## wurtzite gallium nitride, P_{N}–Be_{i}, charge +1, spin 1/2, about Cs symmetry, nucleus: Ga with 4 N at 1.93 to 1.97 Å, 3.88 Å from the atom with the most spin
DD-PBE0 on HSE06 geometries results
remark: this charge is never the stable one
⁶⁹Ga quadrupolar coupling constant C_Q: 9.34 MHz
net unpaired spin inside the atomic Voronoi polyhedron: 0.006 electrons

## beta-gallium oxide (#12), point defect As_{Ga}, charge +1, spin 1/2, on the Ga site with 4 O at a mean 1.84 Å, about Cs symmetry, nucleus: Ga with 6 O at 1.93 to 2.07 Å, 3.35 Å from the atom with the most spin, mean of 2 alike
r²SCAN on HSE06 geometries results
remark: this charge is never the stable one
⁶⁹Ga quadrupolar coupling constant C_Q: 10.7 MHz
net unpaired spin inside the atomic Voronoi polyhedron: 0.004 electrons